Simulation summary

crystal  system  theory  remark  result
amorphous Si3N4 with 4.3 NH2 and 4.3 NH per nm²  BCl3 adsorbed, 1.16 nm² cell  r2SCAN+rVV10  not checked against measurements; includes a surface proton's move; one patch of a glass that a learned potential made; the slab has a lower form  molecular ΔE_ads (negative for binding) -1.83 eV
OH-terminated α-cristobalite SiO2(101) bearing 4.9 single Si–OH groups per square nanometer  N atom (in C11H24N3Zr; bonded to 2 C and Zr; accepting an H bond from O; one of 2 alike) of reacted ZrCp(NMe2)3 (turned into C11H24N3Zr (with H from the slab, on O)), coverage 0.61 × 10¹⁴ cm⁻²  r2SCAN ΔSCF on r2SCAN+rVV10 geometries  not checked against measurements; other products may be lower  shift in N 1s binding energy from that of N bonded to 2 C and Zr in tris(dimethylamido)cyclopentadienylzirconium vapour 0.18 eV; initial-state part of the N 1s shift (relative to N bonded to 2 C and Zr in gaseous ZrCp(NMe2)3) 0.73 eV; final-state (screening) part of the N 1s shift (relative to N bonded to 2 C and Zr in gaseous ZrCp(NMe2)3) -0.55 eV